DFT results

Within PBEsol barriers and modes in the five-frequency model, Bi impurity in Ag at 400 °C and −0.8 GPa (remark: positive pressure is hydrostatic tension) is found to have a log₁₀ D_solute (cm²/s) of -13.85. orthorhombic BeSiN2 (space group Pna21) was studied in r2SCAN+rVV10, where its crystal density equals 3.25 g/cm3, its decomposition energy (negative if stable) equals -150 meV/atom and its energy of cohesion equals 6.03 eV/atom. When BeSiN2 (Pna21) is measured, the density is 3.24 g/cm³ (298 K, X-ray).